DFT results

ordered V₃Sn₀.₅Ge₀.₅ (Pm3̄), Si_Ge defect, on 1 of 4 sublattice sites / r²SCAN+D3(BJ) / energy of substitution: -0.49 eV
Ta₄W₅ (I4/mmm), substitutional vanadium on the tungsten site (next to 8 W), on 1 of 15 sublattice sites / hybrid DFT (HSE06) / energy of substitution: 0.26 eV
Mo₉PtNiCu (P4mm), W_Mo defect (next to 8 Mo and 4 Ni), on 1 of 36 sublattice sites / r²SCAN+SOC (remark: doubtful: it includes the strain energy of another functional's geometry) / energy of substitution: 0.14 eV
TiAuAl (I4mm), In substituting for Al, 1 in 9 / SCAN (remark: doubtful: it includes the strain energy of another functional's geometry) / energy of substitution: 0.90 eV
Mg3HgS4 (P-43m), Bi substituting for Mg, 1 in 12 / AM05 (remark: doubtful: it includes the strain energy of another functional's geometry) / energy of substitution: 3.88 eV
Sr₄GeTeI₂ (P2/m), Sb_Ge defect, on 1 of 4 sublattice sites / rev-vdW-DF2 (remark: doubtful: it includes the strain energy of another functional's geometry) / energy of substitution: -1.06 eV
SrZn₂Al₅ (Immm), Ga_Al defect (7-fold site), on 1 of 20 sublattice sites / hybrid DFT (HSE06) / energy of substitution: -0.12 eV
In3Ga2AlSb6 (P-4m2), Cd substituting for Ga, 1 in 4 / DFT-PBEsol / energy of substitution: 0.52 eV
Zr₃S₂Te₄ (P3m1), Nb_Zr defect (site 2 of 3), on 1 of 12 sublattice sites / HSE06+D3(BJ) (remark: doubtful) / energy of substitution: 1.73 eV
wurtzite-stannite copper cadmium germanium sulfide, Ga_Ge defect, on 1 of 4 sublattice sites / PET-OMat-S+D3(BJ) (machine-learned potential) / energy of substitution: -0.73 eV
Li₂SiO₃ (lithium metasilicate) (Cmc2₁), B_Si defect, on 1 of 6 sublattice sites / DFT (LDA) (remark: doubtful: it includes the strain energy of another functional's geometry) / energy of substitution: 3.22 eV
LaGa₂Si₂ (P3̄m1), As_Si defect, on 1 of 18 sublattice sites / vdW-DF3-opt2 (remark: doubtful: it includes the strain energy of another functional's geometry) / energy of substitution: -0.71 eV